the reactant complex of the gas-phase abstraction Ti(CH3CH(CH3)O)4 + CH3 → Ti(CH3CH(CH2)O)(CH3CH(CH3)O)3 + CH4, doublet by ωB97X-D3(BJ) => entropy relative to the separated reactants at 298 K and 1 bar -113.8 J/(mol K), sum of Hirshfeld charges on the atoms of the first reactant -0.02 e, Nα − Nβ on the first reactant fragment 0.05
gas-phase adduct of Nb(NH₂)₃F₂ with NH₃ preceding protonolysis to Nb(NH₂)₄F and HF, singlet spin state by ωB97X-D3(BJ) => entropy relative to the separated reactants at 298 K and 1 bar -135.8 J/(mol K), sum of Hirshfeld charges on the atoms of the first reactant -0.22 e
prereactive complex in the gas-phase abstraction reaction of Cl atoms with Si(OCH₃)₄ forming Si(OCH₂)(OCH₃)₃ and HCl, multiplicity = 2 by ωB97X-D3(BJ) => entropy relative to the separated reactants at 298 K and 1 bar -105.9 J/(mol K), length of the additional O-Cl bond between the two reactants 2.42 Å, Mayer bond order (MBO) of the additional O–Cl bond linking the reactants 0.22, sum of Hirshfeld charges on the atoms of the first reactant 0.08 e, Nα − Nβ on the first reactant fragment 0.19
reactant complex of the gas-phase oxidative addition Rh(EtCp) + CH3OH → RhH(CH3O)(EtCp), triplet state by ωB97X-D3(BJ) => entropy relative to the separated reactants at 298 K and 1 bar -156.3 J/(mol K), sum of Hirshfeld charges on the atoms of the first reactant -0.16 e, Nα − Nβ on the first reactant fragment 1.95
reactant complex of the gas-phase ligand exchange Ir(cod)Cp + AlCl3 → Ir(cod)Cl + AlCpCl2, singlet; cod: 1,5-cyclooctadiene by ωB97X-D3(BJ) => entropy relative to the separated reactants at 298 K and 1 bar -176.8 J/(mol K), sum of Hirshfeld charges on the atoms of the first reactant 0.35 e
gas-phase product complex Hf(N(CH₃)₂)3(CH₃O)·HN(CH₃)₂ from the protonolysis Hf(N(CH₃)₂)4 + CH₃OH, singlet spin state by ωB97X-D3(BJ) => entropy relative to the separated reactants at 298 K and 1 bar -170.4 J/(mol K), sum of Hirshfeld charges on the atoms of the first reactant 0.13 e
post-reaction complex of the ligand exchange MoO₂Br₂ + GeH₄ → MoH(O)₂Br + GeH₃Br in the gas phase, singlet spin state by ωB97X-D3(BJ) => entropy relative to the separated reactants at 298 K and 1 bar -124.4 J/(mol K), sum of Hirshfeld charges on the atoms of the first reactant -0.12 e
the reactant complex of the gas-phase oxygen transfer Ru(CH3)Cp(CO) + N2O → RuO(CH3)Cp(CO) + N2, singlet by ωB97X-D3(BJ) => entropy relative to the separated reactants at 298 K and 1 bar -146.4 J/(mol K), sum of Hirshfeld charges on the atoms of the first reactant -0.13 e
intermediate of the gas-phase ligand exchange NiH(tmeda)Cl + BH3 → NiH2(tmeda) + BH2Cl, triplet, with both the old and the new bonds; tmeda: tetramethylethylenediamine by ωB97X-D3(BJ) (remark: a ground state's spin is unsure) => entropy relative to the separated reactants at 298 K and 1 bar -156.7 J/(mol K)
reactant complex of the gas-phase abstraction MoH2(EtCp)2 + NH2 → MoH(EtCp)2 + NH3, multiplicity = 2 by ωB97X-D3(BJ) => entropy relative to the separated reactants at 298 K and 1 bar -110.3 J/(mol K), sum of Hirshfeld charges on the atoms of the first reactant 0.04 e, Nα − Nβ on the first reactant fragment 0.01
reactant complex of the gas-phase oxidative addition Rh(hfac)(CO) + HI → RhH(hfac)I(CO), singlet; hfac: hexafluoroacetylacetonate by ωB97X-D3(BJ) => entropy relative to the separated reactants at 298 K and 1 bar -142.7 J/(mol K), sum of Hirshfeld charges on the atoms of the first reactant -0.25 e
RC for gas-phase oxidative addition of CH₃OH at Ir(Me-amd)(CO) (→ IrH(Me-amd)(CH₃O)(CO)), singlet; Me-amd: N,N'-dimethylacetamidinate by ωB97X-D3(BJ) => entropy relative to the separated reactants at 298 K and 1 bar -168.5 J/(mol K), sum of Hirshfeld charges on the atoms of the first reactant -0.24 e